r2SCAN gives zirconium replacing silicon complexed with nitrogen replacing oxygen in α-quartz silica (charge +2, C1 symmetry, atom: the defect's N, with 1 O, 1 Si and 1 Zr as neighbours) an Einstein frequency along the stiffest axis (all other atoms fixed) of 1039 cm^-1, a second-highest vibrational wavenumber from the single-atom partial Hessian (all other atoms frozen) of 619 cm^-1 and a lowest vibrational wavenumber from the single-atom partial Hessian (all other atoms frozen) of 346 cm^-1.
r2SCAN gives nitrogen on a lattice site complexed with nitrogen on a lattice site in diamond cubic silicon (charge 0, D3d symmetry, atom: one of the defect's two N, with 3 Si as neighbours) an Einstein frequency along the stiffest axis (all other atoms fixed) of 615 cm^-1, a second-highest vibrational wavenumber from the single-atom partial Hessian (all other atoms frozen) of 614 cm^-1 and a lowest vibrational wavenumber from the single-atom partial Hessian (all other atoms frozen) of 347 cm^-1.
r2SCAN predicts that C on O's site next to Sc on Hf's site in HfO2 [Pca21] (charge -1, at a 3-fold site of O, C1 symmetry, atom: the defect's C, with 1 O, 3 Hf and 1 Sc as neighbours) (remark: the structure may be metastable in r2SCAN) has an Einstein frequency along the stiffest axis (all other atoms fixed) of 724 cm^-1, a second-highest vibrational wavenumber from the single-atom partial Hessian (all other atoms frozen) of 635 cm^-1 and a lowest vibrational wavenumber from the single-atom partial Hessian (all other atoms frozen) of 480 cm^-1.
r2SCAN predicts that the hydrogen interstitial complexed with a vacant aluminum site in wurtzite aluminum nitride (charge 0, Cs symmetry, atom: the defect's H, with 1 N as neighbours) (remark: the ground state's spin is unsure) has an Einstein frequency along the stiffest axis (all other atoms fixed) of 3238 cm^-1, a second-highest vibrational wavenumber from the single-atom partial Hessian (all other atoms frozen) of 920 cm^-1 and a lowest vibrational wavenumber from the single-atom partial Hessian (all other atoms frozen) of 917 cm^-1.
r2SCAN predicts that the hydrogen interstitial complexed with carbon replacing oxygen in HZO (HfZrO4) [Pc] (polar orthorhombic phase, Hf and Zr in alternate (001) planes, charge +3, at a 3-fold site of O, C1 symmetry, atom: the defect's C, with 1 H, 2 O, 1 Hf and 2 Zr as neighbours) (remark: the structure may be metastable in r2SCAN) has an Einstein frequency along the stiffest axis (all other atoms fixed) of 1021 cm^-1, a second-highest vibrational wavenumber from the single-atom partial Hessian (all other atoms frozen) of 816 cm^-1 and a lowest vibrational wavenumber from the single-atom partial Hessian (all other atoms frozen) of 743 cm^-1.
RPBE at r²SCAN's lattice predicts that a vacant oxygen site complexed with carbon replacing nitrogen in disilicon dinitride oxide (Si2N2O) [Cmc2_1] (charge 0, C1 symmetry, atom: the defect's C, with 3 Si as neighbours) has an Einstein frequency along the stiffest axis (all other atoms fixed) of 867 cm^-1.
r2SCAN predicts that a silicon antisite on the carbon site complexed with a carbon antisite on the silicon site in 4H-silicon carbide [P6_3mc] (4H polytype, charge 0, Cs symmetry, atom: the defect's C, with 3 C and 1 Si as neighbours) has an Einstein frequency along the stiffest axis (all other atoms fixed) of 872 cm^-1, a second-highest vibrational wavenumber from the single-atom partial Hessian (all other atoms frozen) of 650 cm^-1 and a lowest vibrational wavenumber from the single-atom partial Hessian (all other atoms frozen) of 636 cm^-1.
r2SCAN gives interstitial oxygen complexed with silicon replacing gallium in IGZO (InGaZnO4) [P2/m] (Ga and Zn ordered in rows, charge -1, C1 symmetry, atom: the defect's Si, with 5 O as neighbours) an Einstein frequency along the stiffest axis (all other atoms fixed) of 649 cm^-1, a second-highest vibrational wavenumber from the single-atom partial Hessian (all other atoms frozen) of 563 cm^-1 and a lowest vibrational wavenumber from the single-atom partial Hessian (all other atoms frozen) of 497 cm^-1.
r2SCAN predicts that gallium replacing aluminum complexed with carbon replacing oxygen in alpha-alumina (charge -2, C1 symmetry, atom: the defect's C, with 1 Ga and 4 Al as neighbours) (remark: the structure may be metastable in r2SCAN) has an Einstein frequency along the stiffest axis (all other atoms fixed) of 946 cm^-1, a second-highest vibrational wavenumber from the single-atom partial Hessian (all other atoms frozen) of 838 cm^-1 and a lowest vibrational wavenumber from the single-atom partial Hessian (all other atoms frozen) of 730 cm^-1.
r2SCAN predicts that the hydrogen interstitial complexed with a vacant nitrogen site in hexagonal boron nitride (at the measured lattice, charge 0, Cs symmetry, atom: the defect's H, with 1 B as neighbours) has an Einstein frequency along the stiffest axis (all other atoms fixed) of 2578 cm^-1, a second-highest vibrational wavenumber from the single-atom partial Hessian (all other atoms frozen) of 1045 cm^-1 and a lowest vibrational wavenumber from the single-atom partial Hessian (all other atoms frozen) of 967 cm^-1.
HSE06 at r²SCAN's lattice gives O on N's site next to Si on N's site in beta-Si3N4 [P63/m] (charge -1, C1 symmetry, atom: the defect's O, with 2 Si as neighbours) an Einstein frequency along the stiffest axis (all other atoms fixed) of 978 cm^-1.
HSE06 at r²SCAN's lattice predicts that germanium on a lattice site complexed with boron on a lattice site in diamond (carbon) (charge +1, C3v symmetry, atom: the defect's B, with 3 C and 1 Ge as neighbours) has an Einstein frequency along the stiffest axis (all other atoms fixed) of 1034 cm^-1.
r2SCAN gives the hydrogen interstitial complexed with carbon replacing oxygen in beta-gallium oxide [C2/m] (charge -1, at a 3-fold site of O, Cs symmetry, atom: the defect's C, with 1 H and 3 Ga as neighbours) an Einstein frequency along the stiffest axis (all other atoms fixed) of 977 cm^-1, a second-highest vibrational wavenumber from the single-atom partial Hessian (all other atoms frozen) of 842 cm^-1 and a lowest vibrational wavenumber from the single-atom partial Hessian (all other atoms frozen) of 694 cm^-1.